Simulation summary

According to r2SCAN+rVV10, the reaction As-Se + HCl → As-Cl + H-Se of one molecule with one As-Se bond in amorphous As2Se3 (at one 2.42 Å bond picked as typical, with the attacked As bonded to 3 Se, and the leaving Se to 2 As at an angle of 100° to the bond, with the molecule beside it, before it reacts) (remark: a learned potential made the glass) has a Bader charge of the attacked As of 0.53 e, a Bader charge of the leaving Se of -0.35 e, a Bader charge of the molecule's Cl of -0.43 e and a Bader charge of the transferred H of 0.32 e.